DFT results

Formula & Symmetry & System & Theory & Theoretical bandgap energy [eV] & expt. \\
\hline
MgCd2WO6 & R3 & +4.5% shear strain between [0001] and [11-20] & rSCAN & 2.92 & - \\
KScS2 & R-3m & - & DD-r2SCANH & 3.30 & - \\
Sc5Nb2O12 & C2/m & -1.5% biaxial strain in the (100) plane & HSE06 & 0.00 & - \\
Cd3AsBr2Cl & Pm & on the lattice of Cd3SbBr2Cl & sX-LDA & 1.28 & - \\
NiAl2 & Pnnm & on the lattice of NiSi2 & MS-PBEl & 0.00 & - \\
SrCaMgS3 & C2/c & - & GW (G₀W₀@r2SCAN) & 4.39 & - \\
TaB3 & C2/m & on the lattice of VB3 & HSE06 & 0.00 & - \\
Al6P2AsSb3 & P3m1 & +3% biaxial strain in the (11-20) plane, other dimensions held & r²SCAN & 0.52 & - \\
ferroelectric lithium metaniobate & - & +1% biaxial strain in the (11-20) plane, other dimensions held & DD-r2SCANH & 5.84 & unstrained LiNbO3 (R3c): band gap 4.0 eV (approximate) \\
FeNbF6 & Fm-3m & +0.5% biaxial strain in the (001) plane & MVS & 0.00 & - \\
ZrTa3Al2C2 & P3m1 & - & GGA-PBEsol & 0.00 & - \\
NbAuAl2 & P4/mmm & on the lattice of NbRhAl2 & MS0 & 0.00 & - \\
Sr4SbTe2Cl & I4/mmm & -1.2% biaxial strain in the (100) plane & LDA & 0.95 & - \\
Sc3IrPt2 & C2/m & - & HISS & 0.00 & - \\
Te4As3PI4 & P3m1 & +1.6% uniaxial strain along [1-100] & HLE17 & 1.09 & - \\
InGaNSb & Pmn21 & - & AM05 & 0.00 & - \\
Na4Zn & I4/mmm & - & GGA-PBEsol & 0.00 & - \\
CdGaAsS & R3m & -1% biaxial strain in the (0001) plane & evGW0@PBEsol & 1.44 & - \\
Zn2SeCl2 & P-3m1 & - & rVV10 & 0.43 & - \\
Ta2Zr2GeSi & P4mm & - & LDA & 0.00 & - \\
Na5LiO6 & R32 & - & HSE06 & 3.66 & - \\
B3PAsSb & Cm & - & GW (G₀W₀@HSE06) & 1.41 & - \\
CdGeN2 & I-42d & +1.6% biaxial strain in the (001) plane & HSE06 & 1.96 & - \\
ordered In0.4Ga0.4Al0.2P & Imm2 & - & HSE06 & 2.25 & - \\